Computed values

Crystal; Space group; Case; Functional; Remark; Result
(001)-oriented monoclinic HfO2 after surface hydroxylation (7.6 × 10¹⁴ OH/cm² in bridging sites); -; "O atom (in MoO2; bonded to Mo) of the adsorbed product of the step O-H* + O-MoO2Cl* → (O)2MoO2* + HCl (earlier: MoO2Cl2 binds at O-H and loses Cl as HCl), adsorbate coverage of 0.95 per nm²"; r2SCAN ΔSCF on r2SCAN+rVV10 geometries; "not checked against measurements; the product may have lower forms"; "O 1s core-level shift (CLS) from the line of O bound to Mo in gas-phase MoO2Cl2 -2.61 eV; ΔBE_initial(O 1s) vs. O bonded to Mo in MoO2Cl2(g) -1.18 eV; final-state term of ΔBE(O 1s) vs. gas-phase MoO2Cl2 (reference O bonded to Mo) -1.43 eV"
zinc-blende GaAs; F-43m; Mg on Ga's site next to O on As's site, charge 0, atom: O with 2 Ga at 1.97 Å and 1 Mg at 2.00 Å, part of the defect; r2SCAN ΔSCF; "such values missed their lab check; one k-point can split like atoms by about 0.3 eV"; "O 1s BE shift referenced to the oxygen-on-arsenic defect with charge +1 -0.37 eV; initial-state term of ΔE_B(O 1s) (reference: O on the As site, defect charge +1) -0.68 eV; final-state component of the O 1s CLS (vs. O_As with q = +1) 0.31 eV"
amorphous gallium-zinc oxide (1:5 Ga:Zn); -; "O atom (neighbours Zn at 1.78 Å (which has 3 O), Zn at 1.91 Å (4 O), Zn at 1.91 Å (4 O); 3.05 Å from the defect) at an O vacancy holding one H (charge +1; as H on metal; the missing O was bonded to 1 Ga and 2 Zn; nearest metals Ga at 1.8 Å, Zn at 1.9 Å, Zn at 2.4 Å, Zn at 3.3 Å and Zn at 3.6 Å)"; LAK ΔSCF on r2SCAN geometries; "not checked against measurements; a learned potential made the glass; without the cell's charged background, about 0.2 eV higher per unit of positive charge"; O 1s core-level binding energy shift relative to the O average in the defect-free film -0.22 eV
Al2O3 on 4H-SiC(0001); -; "O atom (bonded to 3 Al at 1.80 to 1.87 Å; 2.6 Å from the defect's centre; 2.8 Å into the amorphous Al2O3 from the interface at the Si face (0001) of 4H-SiC) at interstitial H (charge -1; 2.8 Å into the amorphous Al2O3 from the interface at the Si face (0001) of 4H-SiC) in a stack"; r2SCAN ΔSCF on HSE06 geometries; "atoms' shifts narrowly missed their lab check; one small model of the interface; includes a wider rearrangement of the stack; atoms move off their sites"; O 1s chemical shift relative to the same atom in the absence of the defect -1.36 eV
A-La2O3; -; Ge_La–F_O complex, charge 0, on the O site with 4 La at 2.37 to 2.45 Å, atom: O with 1 Ge at 2.06 Å and 5 La at 2.63 to 2.90 Å, 2.1 Å from the defect; r2SCAN ΔSCF; such values missed their lab check; "ΔE_B(O 1s) relative to the same site in the perfect lattice 0.62 eV; O 1s binding energy minus its site-averaged value in the defect-free lattice 0.36 eV; initial-state contribution to the O 1s core-level shift relative to the same site in the perfect crystal 0.58 eV; final-state term of the O 1s CLS (referenced to the equivalent site in the defect-free bulk) 0.04 eV"
non-crystalline In–Ga–Zn oxide with [In]:[Ga]:[Zn] = 1:4:1; -; "O atom (neighbours Ga at 1.80 Å (which has 4 O), Zn at 1.89 Å (4 O), Zn at 1.95 Å (3 O); 2.41 Å from the defect) at an O vacancy holding one H (charge +1; as H on metal; the missing O was bonded to 1 In, 1 Ga and 1 Zn; nearest metals Ga at 2.1 Å, Zn at 2.1 Å, In at 2.7 Å, Ga at 2.7 Å and Zn at 3.1 Å)"; HSE06 ΔSCF on r2SCAN geometries; "not checked against measurements; a learned potential made the glass; without the cell's charged background, about 0.2 eV higher per unit of positive charge"; O 1s core-level binding energy shift relative to the O average in the defect-free film -0.48 eV
amorphous gallium-zinc oxide (1:1 Ga:Zn); -; O atom (neighbours Ga at 1.83 Å (which has 4 O), Ga at 1.90 Å (4 O), Ga at 1.93 Å (5 O)), quenched sample no. 7, free of defects; LAK ΔSCF on r2SCAN geometries; "not checked against measurements; a learned potential made the glass"; O 1s core-level binding energy shift relative to the O average in the defect-free film 0.51 eV
amorphous HfO2 on amorphous In3GaZn2O8; -; "O atom (bonded to 1 H at 0.97 Å, 2 Hf at 2.17 to 2.27 Å and 1 Zn at 2.22 Å; bonded to the added H; 1.2 Å into the amorphous HfO2 from the interface) at an O vacancy with added H (charge +1; 0.4 Å into the amorphous HfO2 from the interface) in a stack"; r2SCAN ΔSCF on HSE06 geometries; "atoms' shifts narrowly missed their lab check; one small model of the interface; atoms move off their sites; the passivant doesn't stay bonded at the defect"; O 1s binding energy shift relative to the average inside the defect-free amorphous HfO2 1.45 eV
hydroxylated α-Al2O3(0001) slab carrying 15.3 bridging OH groups per square nanometer of surface; -; "O atom (in a molecule with no bond to the surface; bonded to C and Hf; one of 4 alike) of intact adsorbed Hf(OtBu)4, adsorbate coverage of 0.73 per nm²"; PBEsol ΔSCF on r2SCAN+rVV10 geometries; not checked against measurements; core-level O 1s binding-energy shift (relative to O bonded to C and Hf in gaseous Hf(OtBu)4) -0.61 eV
amorphous InGaZnO4 of low density (5.24 g/cm³); -; hydroxyl's O at interstitial H (charge +1); LAK ΔSCF on r2SCAN geometries; "a learned potential made the glass; without the cell's charged background, about 0.2 eV higher per unit of positive charge; some sites aren't minima in HSE06; some sites include a lasting rearrangement of the glass"; "ΔBE(O 1s) vs. the defect-free film's O mean, avg. of the 5 sites bonded to 1 In + 1 Ga 1.82 eV; mean shift in O 1s core-electron binding energy (ΔCEBE) across the 3 sites whose first coordination shell is 3 Zn, measured from the O average in the defect-free film 1.49 eV"
cubic Y2O3; #206; Hf_Y–Al_Y complex, charge -1, on the Y site with 6 O at 2.25 to 2.33 Å and the Y site with 6 O at 2.28 Å, atom: O with 1 Hf at 1.97 Å and 2 Y at 2.20 to 2.29 Å, 2.0 Å from the defect; HSE06 ΔSCF on r2SCAN geometries; such values missed their lab check; O 1s core-level shift relative to the perfect crystal -0.75 eV
amorphous gallium-zinc oxide (5:1 Ga:Zn); -; O atom (neighbours Zn at 1.89 Å (which has 3 O), Ga at 1.91 Å (5 O), Ga at 1.94 Å (6 O)), quenched sample no. 6, free of defects; r2SCAN ΔSCF; "not checked against measurements; a learned potential made the glass"; O 1s core-level binding energy shift relative to the O average in the defect-free film -1.10 eV
amorphous HfO2 on amorphous SiO2; -; "O atom (bonded to 3 Hf at 2.00 to 2.29 Å; 2.4 Å from the defect's centre; 1.7 Å into the amorphous HfO2 from the interface) at interstitial H (charge -1; 0.4 Å into the amorphous SiO2 from the interface) in a stack"; HSE06 ΔSCF; "atoms' shifts narrowly missed their lab check; one small model of the interface; includes a wider rearrangement of the stack; not converged with the cell's size"; O 1s chemical shift relative to the same atom in the absence of the defect -1.56 eV
bare monoclinic ZrO2(-111); -; "O atom (bonded to 2 H, and to Zr of the surface; donating an H bond to O) of intact adsorbed H2O, coverage 0.75 per nm²"; PBEsol ΔSCF on r2SCAN+rVV10 geometries; "not checked against measurements; at best metastable, as a reacted form is lower"; E_B(O 1s) − E_B(O 1s of O bonded to 2 H in gas-phase H2O) -1.74 eV
Al2O3 (amorphous) on Ga2O3(-201) (β phase); -; "O atom (bonded to 3 Al at 1.76 to 2.04 Å; 1.7 Å from the defect's centre; 3.5 Å into the amorphous Al2O3 from the interface) at an O vacancy (charge +2; 1.9 Å into the amorphous Al2O3 from the interface) in a stack"; PBEsol ΔSCF on HSE06 geometries; "atoms' shifts narrowly missed their lab check; one small model of the interface; the glass has partly ordered; includes this model's interface dipole"; "ΔBE of the O 1s level relative to the mean β-Ga2O3 line without the defect 0.97 eV; initial-state part of the O 1s shift (relative to the mean line inside the β-Ga2O3 without the defect) 0.15 eV; final-state (screening) part of the O 1s shift (relative to the mean line inside the β-Ga2O3 without the defect) 0.82 eV"
amorphous ZrO2 on amorphous Al2O3; -; "O atom (bonded to 3 Zr at 2.00 to 2.21 Å; 4.8 Å from the defect's centre; 2.4 Å into the amorphous ZrO2 from the interface) at interstitial H (charge -1; 4.0 Å into the amorphous ZrO2 from the interface) in a stack"; PBEsol ΔSCF on HSE06 geometries; "atoms' shifts narrowly missed their lab check; one small model of the interface; includes a wider rearrangement of the stack"; "O 1s chemical shift relative to the same atom in the absence of the defect -0.46 eV; initial-state part of the defect-induced O 1s BE shift (same atom, with vs. without the defect) -0.48 eV; screening part of the defect-induced O 1s core-level shift (same atom, with vs. without the defect) 0.02 eV"
amorphous Al2O3 film on amorphous InGa3Zn2O8; -; "O atom (bonded to 1 H at 0.98 Å, 1 Ga at 1.85 Å and 1 Zn at 2.00 Å; bonded to the added H; 1.6 Å into the amorphous InGa3Zn2O8 from the interface) at a Ga vacancy with added H (charge 0; 1.5 Å into the amorphous InGa3Zn2O8 from the interface) in a stack"; HSE06 ΔSCF; "atoms' shifts narrowly missed their lab check; one small model of the interface; includes a wider rearrangement of the stack; atoms move off their sites"; O 1s chemical shift relative to the same atom in the absence of the defect 1.20 eV
amorphous In-Zn oxide (In:Zn = 1:1); -; "O atom (neighbours Zn at 1.88 Å (which has 4 O), In at 2.03 Å (5 O), In at 2.16 Å (5 O); 3.18 Å from the defect) at an O vacancy with one H 3.4 Å away (charge -1; as H on metal; the missing O was bonded to 3 In and 1 Zn; the metals nearest to the vacant site are Zn at 1.6 Å, In at 1.9 Å, In at 1.9 Å, In at 2.8 Å and In at 3.4 Å)"; HSE06 ΔSCF on r2SCAN geometries; "not checked against measurements; a learned potential made the glass; it may ionize in a larger cell; metals trap two of the electrons, and in HSE06 such forms are almost never as stable as charge +1; without the cell's charged background, about 0.2 eV higher per unit of positive charge"; O 1s core-level binding energy shift relative to the O average in the defect-free film -0.48 eV
amorphous indium-zinc oxide (2:1 In:Zn); -; "O atom (neighbours In at 2.16 Å (which has 5 O), In at 2.16 Å (6 O), In at 2.22 Å (5 O), In at 2.41 Å (6 O); 2.7 Å from the defect) at interstitial H (charge -1; as H on metal; nearest metals In at 1.9 Å, In at 1.9 Å, In at 2.5 Å, In at 3.1 Å and In at 3.4 Å)"; LAK ΔSCF on r2SCAN geometries; "not checked against measurements; a learned potential made the glass; the structure isn't a minimum in HSE06; usually not the lowest form at this charge; includes a lasting rearrangement of the glass; without the cell's charged background, about 0.2 eV higher per unit of positive charge"; O 1s core-level binding energy shift relative to the O average in the defect-free film -0.49 eV
amorphous In-Ga-Zn oxide (In:Ga:Zn = 3:2:1); -; hydroxyl's O at interstitial H (charge +1); HSE06 ΔSCF on r2SCAN geometries; "a learned potential made the glass; without the cell's charged background, about 0.2 eV higher per unit of positive charge; some sites include a lasting rearrangement of the glass"; "ΔBE(O 1s) vs. the defect-free film's O mean, avg. of the 4 sites bonded to 2 In + 1 Zn 1.31 eV; ΔBE(O 1s) vs. the defect-free film's O mean, avg. of the 5 sites bonded to 1 In + 1 Ga 1.57 eV"
amorphous Al2O3 film on amorphous SiO2; -; "O atom (bonded to 2 Al at 1.68 to 1.70 Å with an angle of 164°; 3.0 Å from the defect's centre; 4.8 Å into the amorphous Al2O3 from the interface) at an O vacancy with added 2 H (charge 0; 2.2 Å into the amorphous Al2O3 from the interface) in a stack"; r2SCAN ΔSCF on HSE06 geometries; "atoms' shifts narrowly missed their lab check; one small model of the interface"; O 1s chemical shift relative to the same atom in the absence of the defect -0.09 eV
amorphous In-Zn oxide (In:Zn = 5:1); -; "O atom (neighbours Zn at 1.89 Å (which has 4 O), In at 2.07 Å (5 O), In at 2.14 Å (5 O), In at 2.34 Å (4 O); 2.79 Å from the defect) at an O vacancy (charge 0; the missing O was bonded to 3 In; nearest metals In at 1.5 Å, In at 1.9 Å, In at 2.7 Å, In at 2.8 Å and Zn at 2.9 Å)"; r2SCAN ΔSCF; "not checked against measurements; a learned potential made the glass"; O 1s core-level binding energy shift relative to the O average in the defect-free film 0.34 eV
SiO2/GaN(1-100) stack; -; "O atom (bonded to 1 Si at 1.60 Å and 1 Ga at 1.83 Å with an angle of 126°; 5.1 Å from the defect's centre; 0.9 Å into the amorphous SiO2 from the interface) at an N vacancy (charge -1; 3.4 Å into the GaN from the interface) in a stack"; HSE06 ΔSCF; "atoms' shifts narrowly missed their lab check; one small model of the interface"; O 1s chemical shift relative to the same atom in the absence of the defect -0.48 eV
amorphous Al2O3 film on amorphous In3GaZn2O8; -; "O atom (bonded to 1 Ga at 1.88 Å, 2 Zn at 1.95 to 2.05 Å and 1 In at 2.31 Å; 5.3 Å from the defect's centre; 6.9 Å into the amorphous In3GaZn2O8 from the other interface) at an O vacancy with added 2 F (charge 0; 6.6 Å into the amorphous In3GaZn2O8 from the interface) in a stack"; PBEsol ΔSCF on HSE06 geometries; "atoms' shifts narrowly missed their lab check; one small model of the interface; includes a wider rearrangement of the stack"; "O 1s chemical shift relative to the same atom in the absence of the defect 0.65 eV; initial-state part of the defect-induced O 1s BE shift (same atom, with vs. without the defect) 0.81 eV; screening part of the defect-induced O 1s core-level shift (same atom, with vs. without the defect) -0.16 eV"
SiO2 on the (0001) and (000-1) surfaces of 4H-SiC; -; "O atom (bonded to 2 Si at 1.62 to 1.65 Å with an angle of 122°; 2.3 Å from the defect's centre; 3.0 Å into the amorphous SiO2 from the interface at the Si face (0001) of 4H-SiC) at a Si dangling bond (backed by three O) with added Cl (charge 0; 5.0 Å into the amorphous SiO2 from the interface at the Si face (0001) of 4H-SiC) in a stack"; HSE06 ΔSCF; "atoms' shifts narrowly missed their lab check; one small model of the interface"; O 1s binding energy shift relative to the average inside the defect-free amorphous SiO2 0.03 eV
β-Si3N4(0001) with 6.0 NH2 and 6.0 NH per nm²; -; "O atom (in C9H21O3Ti; bonded to C and Ti; one of 3 alike) of the adsorbed product of the step N-H* + Ti(OiPr)4 → N-Ti(OiPr)3* + iPrOH, coverage 0.67 per nm²"; HSE06 ΔSCF on r2SCAN+rVV10 geometries; "not checked against measurements; the product may have lower forms"; ΔE_B O 1s vs. gas-phase Ti(OiPr)4 O bonded to C and Ti -0.91 eV
amorphous ZrO2 film on amorphous SiO2; -; "O atom (bonded to 3 Zr at 1.96 to 2.18 Å; 3.3 Å from the defect's centre; 1.5 Å into the amorphous ZrO2 from the interface) at an O vacancy (charge +1; spin moment 1 μB; 2.8 Å into the amorphous ZrO2 from the interface) in a stack"; r2SCAN ΔSCF on HSE06 geometries; "atoms' shifts narrowly missed their lab check; one small model of the interface; the mean of any spin-split line; includes a wider rearrangement of the stack; atoms move off their sites"; O 1s binding energy shift relative to the average inside the defect-free amorphous ZrO2 0.22 eV
bare (111)-oriented aluminum surface; -; O atom (bonded to 3 Al of the surface) of reacted H2O2 (split into H2O (on Al) and O (on Al)), adsorbate coverage of 0.91 per nm²; RPBE ΔSCF on r2SCAN+rVV10 geometries; "not checked against measurements; other products may be lower"; vacuum-referenced O 1s binding-energy shift ΔE_b (adsorbate-free work function φ added) from O attached to H and O in gaseous H2O2 -5.93 eV
non-crystalline In–Ga–Zn oxide with [In]:[Ga]:[Zn] = 4:1:1; -; O atom (neighbours Ga at 1.95 Å (which has 5 O), In at 2.14 Å (5 O), In at 2.16 Å (6 O), In at 2.20 Å (6 O)), quenched sample no. 5, free of defects; LAK ΔSCF on r2SCAN geometries; "not checked against measurements; a learned potential made the glass"; O 1s core-level binding energy shift relative to the O average in the defect-free film 0.07 eV
o-phase Hf0.5Zr0.5O2(100) on an amorphous SiO2 layer; -; "O atom (bonded to 1 Si at 1.62 Å, 1 Hf at 2.07 Å and 1 Zr at 2.45 Å; 3.1 Å from the defect's centre; 0.1 Å into the orthorhombic Hf0.5Zr0.5O2 from the interface) at an O vacancy with added F (charge -1; 0.7 Å into the orthorhombic Hf0.5Zr0.5O2 from the interface) in a stack"; PBEsol ΔSCF on HSE06 geometries; "atoms' shifts narrowly missed their lab check; one small model of the interface; the alloy is an ordered stand-in"; "O 1s binding-energy shift relative to the defect-free orthorhombic Hf0.5Zr0.5O2 mean line 0.05 eV; initial-state part of the O 1s shift relative to the mean line inside the orthorhombic Hf0.5Zr0.5O2 without the defect -0.54 eV; final-state relaxation contribution to the O 1s binding energy shift relative to the average for atoms inside pristine orthorhombic Hf0.5Zr0.5O2 0.59 eV"
amorphous In-Ga oxide (In:Ga = 2:1); -; "O atom (neighbours In at 2.05 Å (which has 5 O), In at 2.06 Å (5 O), In at 2.16 Å (6 O); 2.6 Å from the defect) at an O vacancy (charge +2; the missing O was bonded to 4 In; nearest metals In at 2.3 Å, In at 2.4 Å, In at 2.5 Å, In at 2.8 Å and In at 3.0 Å)"; LAK ΔSCF on r2SCAN geometries; "not checked against measurements; a learned potential made the glass; without the cell's charged background, about 0.2 eV higher per unit of positive charge"; O 1s core-level binding energy shift relative to the O average in the defect-free film 0.63 eV
SiO2/Si3N4 stack; -; "O atom (bonded to 2 Si at 1.61 to 1.67 Å with an angle of 126°; 2.4 Å from the defect's centre; 0.8 Å into the amorphous Si3N4 from the interface) at a Si dangling bond (backed by two N and one O) with added Br (charge 0; 0.2 Å into the amorphous SiO2 from the interface) in a stack"; r2SCAN ΔSCF on HSE06 geometries; "atoms' shifts narrowly missed their lab check; one small model of the interface; includes this model's interface dipole"; O 1s binding energy shift relative to the average inside the defect-free amorphous SiO2 -0.29 eV